fcc Al Σ7 (321)[-111] symmetrical tilt boundary containing Pb, area per solute atom of 1.19 nm²
functional: DFT-PBEsol
remark: the same calculation in r2SCAN missed its lab check
lowest segregation energy, referenced to a substitutional site in bulk Al (negative values favour segregation): -0.98 eV